First-principles data

Within r²SCAN, orthorhombic RuNiMg₂Ge₂ (Ibam, no. 72) is found to have an electron occupation of the 4p subshell per germanium atom of 3.5 and a mean energy of the filled germanium 4p states measured from the Fermi level of -3.48 eV.

Within r²SCAN, CsNbF6 (R-3) is found to have a ratio of bulk to shear moduli (K/G) of 2.05, a longitudinal sound velocity of 2.46 km s⁻¹, a S-wave velocity VS of 1.34 km s⁻¹, a mean sound velocity vm of 1.49 km s⁻¹, a ΘD of 169 K and a κph,min of 0.41 W/mK.